Relaxed structures from a DFT study of an adlayer of CH3C on Al-terminated D023-ZrAl3(110)

They can include metastable forms and reference structures, such as a clean host or a free molecule. Learned potentials proposed many of the starting structures, and made any amorphous part.

A slab (Al66C20H30Zr18), relaxed in rev-vdW-DF2 with the first 48 atoms held:
134
Lattice="12.1265 0 0 -0.2084 12.1247 0 0 0 25" pbc="T T F"
Al 6.063 0 6
Al 0.993 1.01 6
Al 8.05 2.021 6
Al 2.979 3.031 6
Al 10.036 4.042 6
Al 4.966 5.052 6
Al -0.104 6.062 6
Al 6.952 7.073 6
Al 1.882 8.083 6
Al 8.938 9.094 6
Al 3.869 10.104 6
Al 10.925 11.114 6
Al 3.529 0.505 7.417
Zr 10.662 1.439 7.417
Zr 5.437 2.602 7.417
Al 0.444 3.537 7.417
Al 7.502 4.546 7.417
Zr 2.508 5.481 7.417
Zr 9.41 6.644 7.417
Al 4.416 7.579 7.417
Al 11.474 8.588 7.417
Zr 6.481 9.523 7.417
Zr 1.256 10.685 7.417
Al 8.389 11.62 7.417
Al 6.063 0 8.834
Al 0.993 1.01 8.834
Al 8.05 2.021 8.834
Al 2.979 3.031 8.834
Al 10.036 4.042 8.834
Al 4.966 5.052 8.834
Al -0.104 6.062 8.834
Al 6.952 7.073 8.834
Al 1.882 8.083 8.834
Al 8.938 9.094 8.834
Al 3.869 10.104 8.834
Al 10.925 11.114 8.834
Zr 3.451 0.581 10.25
Al 10.584 1.516 10.25
Al 5.515 2.525 10.25
Zr 0.522 3.46 10.25
Zr 7.423 4.623 10.25
Al 2.43 5.558 10.25
Al 9.488 6.567 10.25
Zr 4.495 7.502 10.25
Zr 11.396 8.665 10.25
Al 6.403 9.599 10.25
Al 1.334 10.608 10.25
Zr 8.467 11.543 10.25
Al 6.045 0 11.547
Al 8.07 2.018 11.609
Al 3.852 10.124 11.612
Al 0.978 1.004 11.692
Al 2.947 3.011 11.73
Al 10.013 4.072 11.665
Al 4.964 5.006 11.683
Al 12.016 6.045 11.655
Al 6.915 7.07 11.697
Al 1.874 8.034 11.664
Al 8.97 9.083 11.717
Al 10.93 11.089 11.711
Zr 6.469 9.574 13.05
Zr 10.641 1.521 13.064
Al 0.457 3.515 13.116
Al 4.373 7.578 13.107
Zr 1.316 10.588 13.128
Al 8.553 11.657 13.078
Al 3.334 0.581 13.217
Zr 5.338 2.522 13.226
Al 7.426 4.505 13.172
Zr 2.52 5.468 13.286
Zr 9.285 6.572 13.356
Al 11.269 8.727 13.401
Al 6.325 0.068 14.164
Al 12.012 6.091 14.323
Al 7.951 2.14 14.357
Al 10.157 3.959 14.384
Al 5.181 5.217 14.352
Al 1.801 8.125 14.399
Al 3.956 10.345 14.366
Al 0.952 1.016 14.507
Al 2.65 2.874 14.537
Al 8.806 9.305 14.605
Al 10.91 11.404 14.603
Al 6.868 7.502 14.698
C 5.106 8.647 14.724
C 7.555 10.93 14.671
C 4.529 0.207 14.813
C 7.073 5.615 14.896
C 9.747 2.15 15.107
C 2.088 9.96 15.073
C 4.162 3.83 15.195
C 10.302 5.732 15.203
C 1.647 6.369 15.183
C 10.621 9.613 15.226
C 7.337 4.856 16.202
C 4.85 8.223 16.198
C 7.608 11.185 16.2
C 4.281 0.607 16.264
H 6.751 3.922 16.258
H 8.385 4.548 16.292
H 3.787 8.006 16.395
H 11.945 8.32 16.407
H 7.585 0.107 16.485
H 3.242 0.94 16.467
H 5.386 7.3 16.529
C 11.128 9.051 16.55
H 4.948 1.423 16.575
C 10.11 1.944 16.57
C 2.073 10.179 16.586
H 8.605 10.985 16.641
C 4.247 3.906 16.742
C 10.222 5.885 16.724
C 1.724 6.036 16.663
H 6.885 10.542 16.732
H 11.161 2.229 16.776
H 1.522 11.104 16.844
H 10.024 0.881 16.868
H 1.377 5.005 16.869
H 5.162 9.009 16.908
H 2.757 6.093 17.038
H 9.348 6.487 17.031
H 3.073 10.28 17.043
H 4.269 11.898 16.961
H 5.039 3.245 17.13
H 4.492 4.913 17.122
H 7.096 5.443 17.107
H 11.109 6.388 17.137
H 10.34 8.528 17.111
H 1.591 9.356 17.137
H 11.519 9.842 17.208
H 9.472 2.516 17.272
H 3.319 3.602 17.253
H 10.152 4.923 17.262
H 1.123 6.708 17.303

A slab (Al66C20H30Zr18), relaxed in rev-vdW-DF2 with the first 48 atoms held:
134
Lattice="12.1265 0 0 -0.2084 12.1247 0 0 0 25" pbc="T T F"
Al 6.063 0 6
Al 0.993 1.01 6
Al 8.05 2.021 6
Al 2.979 3.031 6
Al 10.036 4.042 6
Al 4.966 5.052 6
Al -0.104 6.062 6
Al 6.952 7.073 6
Al 1.882 8.083 6
Al 8.938 9.094 6
Al 3.869 10.104 6
Al 10.925 11.114 6
Al 3.529 0.505 7.417
Zr 10.662 1.439 7.417
Zr 5.437 2.602 7.417
Al 0.444 3.537 7.417
Al 7.502 4.546 7.417
Zr 2.508 5.481 7.417
Zr 9.41 6.644 7.417
Al 4.416 7.579 7.417
Al 11.474 8.588 7.417
Zr 6.481 9.523 7.417
Zr 1.256 10.685 7.417
Al 8.389 11.62 7.417
Al 6.063 0 8.834
Al 0.993 1.01 8.834
Al 8.05 2.021 8.834
Al 2.979 3.031 8.834
Al 10.036 4.042 8.834
Al 4.966 5.052 8.834
Al -0.104 6.062 8.834
Al 6.952 7.073 8.834
Al 1.882 8.083 8.834
Al 8.938 9.094 8.834
Al 3.869 10.104 8.834
Al 10.925 11.114 8.834
Zr 3.451 0.581 10.25
Al 10.584 1.516 10.25
Al 5.515 2.525 10.25
Zr 0.522 3.46 10.25
Zr 7.423 4.623 10.25
Al 2.43 5.558 10.25
Al 9.488 6.567 10.25
Zr 4.495 7.502 10.25
Zr 11.396 8.665 10.25
Al 6.403 9.599 10.25
Al 1.334 10.608 10.25
Zr 8.467 11.543 10.25
Al 8.001 2.025 11.631
Al 10.06 4.026 11.585
Al -0.09 6.036 11.559
Al 1.888 8.11 11.629
Al 0.997 0.998 11.724
Al 2.98 3.018 11.708
Al 4.944 5.083 11.688
Al 6.942 7.076 11.73
Al 8.909 9.1 11.713
Al 3.897 10.059 11.682
Al 10.879 11.119 11.73
Al 5.888 12.119 11.711
Zr 9.465 6.6 12.993
Al 3.548 0.464 13.13
Zr 10.655 1.463 13.075
Al 7.462 4.52 13.104
Al 11.488 8.712 13.112
Zr 1.289 10.639 13.052
Zr 5.412 2.649 13.232
Al 0.565 3.377 13.176
Zr 2.502 5.404 13.202
Al 4.38 7.593 13.22
Al 8.367 11.64 13.238
Zr 6.492 9.477 13.743
Al -0.075 6.159 14.19
Al 10.165 4.056 14.268
Al 6.009 0.116 14.404
Al 8.243 2.048 14.377
Al 5.108 5.341 14.372
Al 1.929 7.951 14.396
Al 3.724 10.143 14.383
Al 2.854 2.726 14.488
Al 9.187 8.736 14.535
Al 10.678 11.086 14.514
Al 1.058 0.917 14.564
Al 7.378 6.825 14.594
C 8.547 5.136 14.722
C 10.862 7.643 14.704
C -0.049 4.331 14.876
C 5.551 7.26 14.945
C 8.713 10.528 14.956
C 1.902 9.776 15.101
C 11.345 0.715 15.226
C 6.488 1.866 15.167
C 3.674 4.326 15.165
C 5.41 10.536 15.35
C 8.272 4.978 16.248
C 11.008 7.788 16.244
C 0.419 4.1 16.304
H 3.981 7.94 16.341
C 5.013 7.535 16.355
C 8.377 10.937 16.399
H 7.836 11.899 16.445
H 0.902 3.114 16.459
H -0.113 8.13 16.538
C 1.605 10.217 16.526
C 10.884 1.192 16.597
C 6.108 2.109 16.619
H 8.431 3.944 16.605
H 1.152 4.859 16.612
H 7.234 5.227 16.562
H 11.034 2.272 16.727
C 3.646 4.447 16.708
H 10.301 8.508 16.717
H 0.515 10.261 16.715
H 1.97 11.245 16.723
H 9.807 1.019 16.752
H 5.048 1.869 16.823
H 8.942 5.623 16.844
H 10.828 6.825 16.754
C 5.086 10.812 16.828
H 6.236 3.166 16.904
H 5.64 8.266 16.884
H 7.739 10.186 16.89
H 11.712 4.163 17.026
H 3.124 5.371 17.01
H 4.979 6.634 16.986
H 9.275 11.047 17.027
H 4.394 11.66 16.974
H 3.131 3.613 17.213
H 4.649 4.494 17.163
H 6.715 1.518 17.332
H 2.045 9.563 17.303
H 4.609 9.949 17.322
H 11.413 0.695 17.433
H 5.987 11.053 17.416

A slab (Al66C24H36Zr18), relaxed in rev-vdW-DF2 with the first 48 atoms held:
144
Lattice="12.1265 0 0 -0.2084 12.1247 0 0 0 25" pbc="T T F"
Al 6.063 0 6
Al 0.993 1.01 6
Al 8.05 2.021 6
Al 2.979 3.031 6
Al 10.036 4.042 6
Al 4.966 5.052 6
Al -0.104 6.062 6
Al 6.952 7.073 6
Al 1.882 8.083 6
Al 8.938 9.094 6
Al 3.869 10.104 6
Al 10.925 11.114 6
Al 3.529 0.505 7.417
Zr 10.662 1.439 7.417
Zr 5.437 2.602 7.417
Al 0.444 3.537 7.417
Al 7.502 4.546 7.417
Zr 2.508 5.481 7.417
Zr 9.41 6.644 7.417
Al 4.416 7.579 7.417
Al 11.474 8.588 7.417
Zr 6.481 9.523 7.417
Zr 1.256 10.685 7.417
Al 8.389 11.62 7.417
Al 6.063 0 8.834
Al 0.993 1.01 8.834
Al 8.05 2.021 8.834
Al 2.979 3.031 8.834
Al 10.036 4.042 8.834
Al 4.966 5.052 8.834
Al -0.104 6.062 8.834
Al 6.952 7.073 8.834
Al 1.882 8.083 8.834
Al 8.938 9.094 8.834
Al 3.869 10.104 8.834
Al 10.925 11.114 8.834
Zr 3.451 0.581 10.25
Al 10.584 1.516 10.25
Al 5.515 2.525 10.25
Zr 0.522 3.46 10.25
Zr 7.423 4.623 10.25
Al 2.43 5.558 10.25
Al 9.488 6.567 10.25
Zr 4.495 7.502 10.25
Zr 11.396 8.665 10.25
Al 6.403 9.599 10.25
Al 1.334 10.608 10.25
Zr 8.467 11.543 10.25
Al 10.042 4.051 11.525
Al 8.011 2.069 11.602
Al -0.096 6.043 11.612
Al 6.097 0.005 11.697
Al 1.013 1.009 11.713
Al 3.027 3.009 11.734
Al 4.959 5.058 11.691
Al 6.936 7.12 11.741
Al 1.874 8.1 11.655
Al 8.903 9.077 11.706
Al 3.853 10.087 11.667
Al 10.901 11.14 11.653
Al 3.545 0.5 13.121
Al 7.37 4.578 13.052
Zr 9.428 6.624 13.116
Al 4.411 7.642 13.095
Al 11.481 8.582 13.088
Al 8.369 11.534 13.12
Zr 10.732 1.46 13.196
Al 0.583 3.432 13.164
Zr 2.461 5.524 13.157
Zr 1.186 10.674 13.233
Zr 5.45 2.62 13.423
Zr 6.638 9.269 14.036
Al 9.795 3.954 14.103
Al 8.173 1.832 14.261
Al 5.089 5.346 14.344
Al 11.932 5.773 14.348
Al 10.643 10.906 14.31
Al 1.884 8.043 14.386
Al 3.808 10.132 14.378
Al 5.765 12.1 14.417
Al 1.23 1.068 14.505
Al 2.858 2.93 14.506
C 10.87 7.5 14.742
C 11.573 3.787 14.798
C 8.329 5.102 14.752
C 5.458 7.245 14.85
C 8.755 10.43 14.821
C 1.643 6.22 15.066
C 11.791 0.213 15.189
C 6.485 1.707 15.218
Al 7.343 6.758 15.212
Al 9.161 8.552 15.224
C 2.033 9.811 15.163
C 4.338 3.859 15.302
C 5.444 10.443 15.466
H 9.041 0.14 16.071
H 3.839 8.092 16.105
C 8.399 4.561 16.225
C 4.713 7.42 16.194
C 11.289 8.005 16.159
C 8.545 11.198 16.153
C 11.784 3.402 16.257
H 8.698 3.492 16.304
H 0.255 8.09 16.264
H 10.935 9.03 16.438
H 0.654 2.962 16.463
H 7.5 11.168 16.466
H 11.038 2.67 16.598
C 1.631 5.945 16.561
H 4.338 6.473 16.608
C 8.032 7.864 16.605
C 1.865 10.159 16.63
C 11.691 0.201 16.732
C 6.489 1.683 16.741
C 4.384 3.894 16.829
H 7.439 4.626 16.767
H 1.854 4.888 16.775
H 9.132 5.143 16.808
H 2.153 11.208 16.836
H 11.689 4.272 16.93
H 10.91 7.344 16.959
H 5.375 7.859 16.951
H 0.82 10.068 16.962
C 5.171 10.62 16.96
H 9.135 10.781 16.988
H 10.809 0.77 17.07
H 0.664 6.15 17.058
H 2.365 6.557 17.111
H 0.434 0.645 17.243
H 7.26 1.013 17.16
H 5.525 1.345 17.154
H 6.682 2.674 17.173
H 5.37 4.205 17.218
H 3.666 4.613 17.247
H 11.362 11.315 17.157
H 4.46 11.431 17.193
H 4.147 2.923 17.293
H 2.466 9.524 17.306
H 4.755 9.706 17.411
H 6.088 10.841 17.534
C 7.739 8.244 18.013
H 7.759 9.333 18.204
H 6.79 7.852 18.424
H 8.54 7.827 18.662

A slab (Al66C24H36Zr18), relaxed in rev-vdW-DF2 with the first 48 atoms held:
144
Lattice="12.1265 0 0 -0.2084 12.1247 0 0 0 25" pbc="T T F"
Al 6.063 0 6
Al 0.993 1.01 6
Al 8.05 2.021 6
Al 2.979 3.031 6
Al 10.036 4.042 6
Al 4.966 5.052 6
Al -0.104 6.062 6
Al 6.952 7.073 6
Al 1.882 8.083 6
Al 8.938 9.094 6
Al 3.869 10.104 6
Al 10.925 11.114 6
Al 3.529 0.505 7.417
Zr 10.662 1.439 7.417
Zr 5.437 2.602 7.417
Al 0.444 3.537 7.417
Al 7.502 4.546 7.417
Zr 2.508 5.481 7.417
Zr 9.41 6.644 7.417
Al 4.416 7.579 7.417
Al 11.474 8.588 7.417
Zr 6.481 9.523 7.417
Zr 1.256 10.685 7.417
Al 8.389 11.62 7.417
Al 6.063 0 8.834
Al 0.993 1.01 8.834
Al 8.05 2.021 8.834
Al 2.979 3.031 8.834
Al 10.036 4.042 8.834
Al 4.966 5.052 8.834
Al -0.104 6.062 8.834
Al 6.952 7.073 8.834
Al 1.882 8.083 8.834
Al 8.938 9.094 8.834
Al 3.869 10.104 8.834
Al 10.925 11.114 8.834
Zr 3.451 0.581 10.25
Al 10.584 1.516 10.25
Al 5.515 2.525 10.25
Zr 0.522 3.46 10.25
Zr 7.423 4.623 10.25
Al 2.43 5.558 10.25
Al 9.488 6.567 10.25
Zr 4.495 7.502 10.25
Zr 11.396 8.665 10.25
Al 6.403 9.599 10.25
Al 1.334 10.608 10.25
Zr 8.467 11.543 10.25
Al 6.045 0.037 11.554
Al 8.102 1.994 11.6
Al 1.901 8.03 11.618
Al 3.872 10.118 11.58
Al 2.931 3.022 11.698
Al 10.037 4.056 11.722
Al 4.983 5.027 11.66
Al -0.105 6.058 11.707
Al 6.949 7.089 11.711
Al 8.983 9.111 11.701
Al 0.911 1.007 11.793
Al 10.932 11.181 11.827
Zr 6.506 9.648 13.001
Zr 1.381 10.54 13.016
Al 3.432 0.54 13.058
Al 4.369 7.611 13.132
Al 11.506 8.51 13.08
Al 8.683 11.869 13.104
Zr 5.338 2.572 13.187
Al 0.371 3.446 13.234
Al 7.492 4.54 13.168
Zr 2.567 5.488 13.239
Zr 9.349 6.747 13.671
Al 6.264 0.124 14.201
Al 5.207 5.235 14.32
Al 1.813 8.18 14.345
Al 3.934 10.358 14.314
Al 7.935 2.15 14.36
Al 2.74 2.848 14.373
Al -0.018 5.923 14.422
Al 10.02 4.021 14.505
Al 8.665 9.385 14.484
Zr 10.954 1.323 14.573
Al 6.717 7.566 14.602
Al 11.063 10.635 14.581
C 7.566 11.057 14.639
C 5.041 8.746 14.706
C 4.439 0.195 14.823
C 0.991 2.198 14.939
C 7.119 5.711 14.864
C 10.432 8.743 14.875
Al 1.298 0.183 15.093
C 1.98 10.104 15.096
C 4.177 3.835 15.153
C 1.721 6.462 15.194
C 10.38 5.753 15.357
C 9.411 2.435 15.622
C 11.427 11.973 15.999
C 3.973 0.546 16.213
H 6.911 4.02 16.249
C 7.281 5.06 16.241
C 5.105 8.448 16.233
C 7.766 11.187 16.177
C 0.566 2.796 16.297
H 0.478 3.896 16.283
H 11.826 7.784 16.271
C 11.056 8.569 16.268
H 2.877 0.324 16.427
H 8.537 11.93 16.422
H 4.076 1.608 16.456
H 8.327 5.023 16.547
H 11.702 2.424 16.641
H 5.884 7.708 16.575
H 4.167 8.038 16.634
H 11.557 9.479 16.636
C 2.076 9.939 16.627
C 4.292 3.864 16.697
C 2.024 6.226 16.664
H 8.077 10.235 16.674
H 6.839 11.476 16.709
H 5.356 9.359 16.806
C 10.432 5.726 16.891
H 3.076 6.444 16.912
H 5.109 3.206 17.045
H 1.864 5.181 16.972
H 6.736 5.596 17.04
H 10.305 8.31 17.028
H 1.859 8.917 16.978
H 3.066 10.198 17.039
H 4.29 12.1 17.002
H 1.257 2.518 17.116
C 9.185 2.453 17.132
H 4.521 4.861 17.109
H 1.357 10.597 17.147
H 3.378 3.532 17.22
H 10.281 4.718 17.307
H 11.396 6.066 17.303
H 9.66 6.37 17.349
H 1.409 6.844 17.348
H 8.862 1.465 17.498
H 8.415 3.166 17.469
C 11.162 11.833 17.492
H 10.102 2.69 17.703
H 10.093 11.692 17.732
H 11.69 0.616 18.037
H 11.685 10.989 17.979

A slab (Al66C24H36Zr18), relaxed in rev-vdW-DF2 with the first 48 atoms held:
144
Lattice="12.1265 0 0 -0.2084 12.1247 0 0 0 25" pbc="T T F"
Al 6.063 0 6
Al 0.993 1.01 6
Al 8.05 2.021 6
Al 2.979 3.031 6
Al 10.036 4.042 6
Al 4.966 5.052 6
Al -0.104 6.062 6
Al 6.952 7.073 6
Al 1.882 8.083 6
Al 8.938 9.094 6
Al 3.869 10.104 6
Al 10.925 11.114 6
Al 3.529 0.505 7.417
Zr 10.662 1.439 7.417
Zr 5.437 2.602 7.417
Al 0.444 3.537 7.417
Al 7.502 4.546 7.417
Zr 2.508 5.481 7.417
Zr 9.41 6.644 7.417
Al 4.416 7.579 7.417
Al 11.474 8.588 7.417
Zr 6.481 9.523 7.417
Zr 1.256 10.685 7.417
Al 8.389 11.62 7.417
Al 6.063 0 8.834
Al 0.993 1.01 8.834
Al 8.05 2.021 8.834
Al 2.979 3.031 8.834
Al 10.036 4.042 8.834
Al 4.966 5.052 8.834
Al -0.104 6.062 8.834
Al 6.952 7.073 8.834
Al 1.882 8.083 8.834
Al 8.938 9.094 8.834
Al 3.869 10.104 8.834
Al 10.925 11.114 8.834
Zr 3.451 0.581 10.25
Al 10.584 1.516 10.25
Al 5.515 2.525 10.25
Zr 0.522 3.46 10.25
Zr 7.423 4.623 10.25
Al 2.43 5.558 10.25
Al 9.488 6.567 10.25
Zr 4.495 7.502 10.25
Zr 11.396 8.665 10.25
Al 6.403 9.599 10.25
Al 1.334 10.608 10.25
Zr 8.467 11.543 10.25
Al 6.059 0.014 11.588
Al 8.105 2.002 11.562
Al 1.867 8.068 11.622
Al 3.847 10.131 11.607
Al 0.974 1.009 11.675
Al 2.987 3.001 11.718
Al 10.007 4.05 11.714
Al 4.995 5.02 11.724
Al 11.998 6.09 11.688
Al 6.95 7.075 11.696
Al 8.957 9.104 11.691
Al 10.953 11.092 11.685
Zr 6.443 9.565 13.004
Al 8.473 11.634 13.05
Al 3.48 0.545 13.09
Al 0.352 3.593 13.082
Zr 2.465 5.497 13.069
Al 11.52 8.562 13.139
Zr 5.457 2.522 13.191
Al 7.447 4.612 13.198
Al 4.381 7.502 13.166
Zr 10.655 1.396 13.338
Zr 1.295 10.691 13.31
Zr 9.387 6.746 13.485
Al 7.963 2.11 14.222
Al 6.245 0.058 14.311
Al 1.184 1.239 14.348
Al 1.845 8.096 14.326
Al 10.774 10.841 14.334
Al 10.028 4.034 14.424
Al 0.015 6.038 14.438
Al 3.938 10.268 14.351
Al 3.091 3.129 14.544
Al 5.126 5.121 14.515
Al 8.602 9.274 14.549
Al 6.751 7.441 14.595
C 5.104 8.641 14.703
C 7.528 10.96 14.722
C 4.408 0.091 14.861
C 1.216 3.161 14.898
C 10.447 8.94 14.889
C 7.063 5.615 14.953
C 1.827 6.333 15.115
C 2.119 9.844 15.149
C 12.028 0.07 15.168
C 9.651 2.267 15.191
C 4.827 3.361 15.322
C 10.418 5.742 15.268
C 3.694 0.428 16.154
H 3.438 1.496 16.245
C 0.598 3.463 16.244
H 7.152 3.863 16.233
C 7.453 4.92 16.242
C 5.188 8.507 16.248
C 7.804 11.156 16.244
H 2.533 12.008 16.234
H 11.696 3.079 16.303
H 11.883 7.991 16.255
C 11.11 8.779 16.258
H 0.534 4.543 16.445
H 8.532 4.924 16.389
C 2.426 6.073 16.485
H 3.462 6.452 16.548
H 8.869 11.353 16.466
H 5.977 7.805 16.634
H 11.632 9.691 16.575
C 12.057 0.148 16.702
C 9.441 2.095 16.7
H 2.514 4.996 16.708
H 4.261 8.153 16.713
H 5.448 9.476 16.71
C 2.166 9.719 16.675
H 7.25 12.005 16.691
C 5.007 3.134 16.83
C 10.407 5.875 16.8
H 7.51 10.269 16.838
H 9.714 1.087 17.039
H 5.653 2.258 17.037
H 8.393 2.251 17.017
H 2.021 8.69 17.044
H 4.289 0.189 17.055
H 11.812 1.155 17.064
H 1.173 3.019 17.078
H 7.008 5.386 17.14
H 10.389 8.529 17.052
H 3.112 10.071 17.121
H 0.72 12.053 17.116
H 11.348 6.277 17.209
H 9.604 6.545 17.155
H 1.377 10.321 17.153
H 11.147 11.585 17.209
H 10.033 2.799 17.311
H 5.457 3.99 17.349
H 10.259 4.911 17.317
H 1.861 6.526 17.324
H 4.06 2.949 17.364

A slab (Al66C24H36Zr18), relaxed in rev-vdW-DF2 with the first 48 atoms held:
144
Lattice="12.1265 0 0 -0.2084 12.1247 0 0 0 25" pbc="T T F"
Al 6.063 0 6
Al 0.993 1.01 6
Al 8.05 2.021 6
Al 2.979 3.031 6
Al 10.036 4.042 6
Al 4.966 5.052 6
Al -0.104 6.062 6
Al 6.952 7.073 6
Al 1.882 8.083 6
Al 8.938 9.094 6
Al 3.869 10.104 6
Al 10.925 11.114 6
Al 3.529 0.505 7.417
Zr 10.662 1.439 7.417
Zr 5.437 2.602 7.417
Al 0.444 3.537 7.417
Al 7.502 4.546 7.417
Zr 2.508 5.481 7.417
Zr 9.41 6.644 7.417
Al 4.416 7.579 7.417
Al 11.474 8.588 7.417
Zr 6.481 9.523 7.417
Zr 1.256 10.685 7.417
Al 8.389 11.62 7.417
Al 6.063 0 8.834
Al 0.993 1.01 8.834
Al 8.05 2.021 8.834
Al 2.979 3.031 8.834
Al 10.036 4.042 8.834
Al 4.966 5.052 8.834
Al -0.104 6.062 8.834
Al 6.952 7.073 8.834
Al 1.882 8.083 8.834
Al 8.938 9.094 8.834
Al 3.869 10.104 8.834
Al 10.925 11.114 8.834
Zr 3.451 0.581 10.25
Al 10.584 1.516 10.25
Al 5.515 2.525 10.25
Zr 0.522 3.46 10.25
Zr 7.423 4.623 10.25
Al 2.43 5.558 10.25
Al 9.488 6.567 10.25
Zr 4.495 7.502 10.25
Zr 11.396 8.665 10.25
Al 6.403 9.599 10.25
Al 1.334 10.608 10.25
Zr 8.467 11.543 10.25
Al 6.045 0.037 11.554
Al 8.102 1.993 11.6
Al 1.901 8.03 11.618
Al 3.873 10.118 11.581
Al 2.932 3.023 11.697
Al 10.037 4.056 11.721
Al 4.983 5.027 11.66
Al -0.104 6.058 11.707
Al 6.949 7.089 11.711
Al 8.984 9.111 11.701
Al 0.911 1.007 11.793
Al 10.931 11.182 11.828
Zr 6.507 9.648 13.001
Zr 1.381 10.54 13.016
Al 3.433 0.54 13.058
Al 4.369 7.612 13.133
Al 11.506 8.51 13.081
Al 8.682 11.867 13.104
Zr 5.339 2.572 13.187
Al 0.373 3.447 13.232
Al 7.492 4.54 13.167
Zr 2.567 5.489 13.24
Zr 9.35 6.746 13.667
Al 6.265 0.124 14.201
Al 5.207 5.236 14.32
Al 1.813 8.181 14.345
Al 3.935 10.358 14.315
Al 7.935 2.149 14.359
Al 2.741 2.849 14.373
Al -0.019 5.924 14.422
Al 10.022 4.02 14.503
Al 8.666 9.384 14.483
Zr 10.957 1.322 14.567
Al 6.719 7.566 14.603
Al 11.065 10.635 14.584
C 7.565 11.055 14.639
C 5.041 8.746 14.706
C 4.441 0.195 14.824
C 0.992 2.199 14.938
C 7.119 5.71 14.862
C 10.432 8.744 14.877
Al 1.301 0.185 15.095
C 1.982 10.105 15.096
C 4.175 3.837 15.153
C 1.721 6.463 15.194
C 10.379 5.753 15.355
C 9.414 2.433 15.618
C 11.429 11.976 15.999
C 3.975 0.548 16.213
H 6.912 4.017 16.247
C 7.282 5.057 16.239
C 5.101 8.446 16.234
C 7.762 11.185 16.178
C 0.567 2.8 16.296
H 0.481 3.899 16.28
H 11.825 7.787 16.276
C 11.053 8.569 16.271
H 2.878 0.328 16.428
H 8.536 11.923 16.425
H 4.079 1.61 16.457
H 8.328 5.02 16.543
H 11.704 2.428 16.64
H 5.867 7.692 16.575
H 4.157 8.05 16.634
H 11.548 9.48 16.643
C 2.074 9.941 16.627
C 4.289 3.871 16.697
C 2.02 6.23 16.666
H 8.065 10.232 16.676
H 6.835 11.481 16.708
H 5.365 9.352 16.807
C 10.432 5.724 16.889
H 3.072 6.448 16.915
H 5.105 3.213 17.049
H 1.86 5.185 16.975
H 6.737 5.593 17.039
H 10.298 8.305 17.028
H 1.859 8.919 16.979
H 3.063 10.202 17.042
H 4.291 12.101 17.003
H 1.26 2.522 17.113
C 9.187 2.451 17.129
H 4.518 4.868 17.107
H 1.352 10.598 17.145
H 3.373 3.541 17.22
H 10.286 4.715 17.303
H 11.394 6.069 17.301
H 9.656 6.363 17.347
H 1.404 6.849 17.347
H 8.86 1.464 17.495
H 8.42 3.167 17.465
C 11.159 11.837 17.491
H 10.105 2.684 17.7
H 10.09 11.69 17.727
H 11.682 0.622 18.036
H 11.685 10.995 17.98
